DFT results

Q: What does rev-vdW-DF2 give for a neutral Te vacancy defect (Vac_Te) (next to 3 Ge and 3 Sb) in rhombohedral GeBiSbTe4 (#160) (simulation box of 28 atoms)?
A: The mean outward relaxation of the nearest neighbours around the defect is -0.110 angstrom and the maximum host-atom displacement Δr_max is 0.473 angstrom.

Task: estimate the PBE result for a neutral Ge vacancy defect (Vac_Ge) (next to 4 Ge) in trigonal GeSi2 (#156) (simulation box of 36 atoms).
Answer: calculated energy gap between occupied and unoccupied states 0.000 eV

Task: estimate the PBE result for the (11-20) facet of 2H-GaP (film 7.8 angstroms in thickness).
Answer: electron affinity 3.80 eV
In experiments on GaP (cubic, F-43m), the electron affinity is 4 eV.

Q: What does PBE give for a neutral I self-interstitial (I_i) in PbFCl-type BaFI (simulation box of 24 atoms) (remark: doubtful)?
A: The net spin magnetic moment per cell is 0.333 μ_B and the maximum local spin moment is 0.086 μ_B.

Q: What does MEAM (force field) give for the (110) facet of B2 CoAl (film 9.9 angstroms in thickness)?
A: The surface energy γ is 1.77 J/m^2.

Q: What does r2SCAN give for the (010) facet of orthorhombic HfZrTiN3 (#44) (film 6.7 angstroms in thickness)?
A: The average DOS within approximately ±0.2 eV of the Fermi level is 0.323 states/eV per atom.

Q: What does LDA give for the (100) facet of tetragonal Ti4O5 (#87) (film 13.3 angstroms in thickness)?
A: The calculated energy band gap is 0.00 eV.

Task: estimate the PBEsol result for S substituting for Cl (5-fold site) in alpha-Cs3Sb2Cl9 (P321) (1 in 18).
Answer: unit cell dimension a 7.526 angstrom, length of lattice vector c 9.130 angstrom, average distance from the dopant site to its 2 nearest neighbors 2.529 angstrom and relative change in volume per atom -1.908 %